## zinc-blende MgSe
G0W0 from HSE06 results
excess of the smallest direct quasiparticle bandgap over the fundamental one in one-shot GW from HSE06: 0.00 eV